Task: estimate the r²SCAN ΔSCF on r²SCAN+rVV10 geometries result for a surface Al atom (bonded to 3 N, and to O of the adsorbate; level with the adsorbate-free surface's top heavy atom; Al-N 1.87 to 1.90 Å, Al-adsorbate O 1.88 Å; one of 3 alike) beside intact adsorbed W(CO)6 on pristine AlN (10-10) facet (at a coverage of 1.08/nm²) (remark: its lab check passed, but had no case like this; its calibration, in a metal, may not carry over; at best metastable, as a reacted form is lower; a bond of the surface opens).
Answer: binding energy E<sub>b</sub> of the aluminum 2p3/2 level with respect to the vacuum level of the surface without adsorbates (calibrated to one measured line) 78.86 eV

Task: estimate the r²SCAN ΔSCF on r²SCAN+rVV10 geometries result for a surface Al atom (bonded to 6 Al, and to Pt of the adsorbate; 0.7 Å above the adsorbate-free surface's top heavy atom) beside the adsorbed product of the step Pt(MeCp)Me3 → Pt(MeCp)Me2* + Me* on bare Al(111) (coverage 0.91 per nm²) (remark: its lab check passed, but had no case like this; the product may have lower forms).
Answer: Al 2p3/2 BE (vs. E<sub>F</sub>, one-point calibration to experiment) 72.67 eV, Al 2p3/2 core-level shift with respect to the substrate line 0.02 eV, Al 2p3/2 BE shift from the substrate line (initial-state part only) 0.02 eV and Al 2p3/2 final-state shift vs. the substrate line 0.00 eV

Q: What does HSE06 ΔSCF on r²SCAN+rVV10 geometries give for a surface Al atom (bonded to 4 O; 3.0 Å below the adsorbate-free surface's top heavy atom) beside reacted ZrCp(NMe2)3 (turned into C11H24N3Zr (with H from the slab, on O)) on Al<sub>2</sub>O<sub>3</sub> (amorphous, 7.2 surface OH per nm²) (at a coverage of 0.45/nm²) (remark: its lab check passed, but had no case like this; one small patch, and a learned potential made the glass; the surface is metastable, as it has a lower form; its calibration, in a metal, may not carry over; other products may be lower)?
A: The binding energy E<sub>b</sub> of the aluminum 2p3/2 level with respect to the vacuum level of the surface without adsorbates (calibrated to one measured line) is 79.35 eV.